Computed values

## Si(100)-(2×1), with one H on each dimer atom, then modified (added HF: 1.7 per nm²), recoil ejection of SiF2 from the surface, kick along the outward normal to the group SiF2 as a whole, which has 2 Si-Si bonds to the surface and whose Si lies 1.38 Å below the highest atom, 1.18 nm² cell at 0 K
DFT (r2SCAN) results
remark: this method missed its lab check on differences between elements' cohesive energies
frozen-atom removal energy (to take neutral SiF2 far away with every atom frozen): 3.65 eV

## rearranged form of α-cristobalite SiO2(101) with NH2, recoil ejection of NH2 from the surface, surface-normal impulse toward the vacuum on all of NH<sub>2</sub>, linked to the slab by 1 N–Si bond, its N located 0.89 Å below the uppermost atom, 1.63 nm² cell at 0 K
r²SCAN+rVV10 on r²SCAN geometries results
remark: not checked against measurements
frozen-atom removal energy (to take neutral NH2 far away with every atom frozen): 5.29 eV

## slab of Si<sub>0.5</sub>Ge<sub>0.5</sub>(100)-(2×1) with each dimer atom capped by a single H and HCl subsequently added at an areal density of 3.3 nm⁻², recoil ejection of SiCl3 from the surface, surface-normal impulse toward the vacuum on all of SiCl<sub>3</sub>, linked to the slab by 1 Si–Ge bond, its Si located 1.19 Å below the uppermost atom, 1.22 nm² cell at 0 K
RPBE on r²SCAN geometries results
remark: not checked against measurements
frozen-atom removal energy (to take neutral SiCl3 far away with every atom frozen): 2.13 eV